DFT results

According to QSGW, CsLi2P (space group R-3m) has a computed smallest direct gap of 2.086 eV.
According to r2SCAN+SOC, In4LuS8Sc (space group C2/m) has a formation energy of -1.22 eV/atom.
At the r2SCAN level, Hf2S (dihafnium sulfide) (space group P6_3/mmc) shows a resistivity at 300 K of 44.8 μΩ cm.
According to r2SCAN, Cu2Pt3W (space group P4/mmm) has a density of states within about 0.2 eV of the Fermi level of 0.538 states/eV per atom, a Drude plasma energy (mean over directions) of 5.490 eV, a Drude plasma energy (in the basal plane) of 5.882 eV, a Drude plasma energy (along c) of 4.607 eV, a resistivity times mean free path, ρλ (mean over directions) of 9.470 10⁻¹⁶ Ω m² and a resistivity times mean free path, ρλ (in the basal plane) of 8.073 10⁻¹⁶ Ω m².
At the rVV10 level, AsSeCl (space group P3m1) (at 3 GPa) (remark: without LO-TO splitting) shows a highest zone-center phonon of 272 cm-1.
According to SevenNet-0 (machine-learned potential), Y3PtGa3Si2 (space group P-62m) has a bulk modulus of 83 GPa.
According to PBEsol, C3Mo4V2 (space group P31m) has an elastic constant C33 of 478.6 GPa, an elastic constant C44 of 129.4 GPa, a Poisson's ratio (Hill average) of 0.259, a longitudinal speed of sound in a polycrystal of 7.628 km/s, a transverse speed of sound in a polycrystal of 4.352 km/s and an elastic Debye temperature of 633.9 K.
According to BEEF-vdW, V4W (space group R-3m) (external pressure of 12 GPa) has a computed band gap of 0.00 eV.